With r2SCAN+rVV10, we obtain for I4/mmm NbPd3(112) on R-3m KBiS2(10-14) (remark: this method failed a lab check: work of separation) a work of separation W_sep of 1.77 J/m².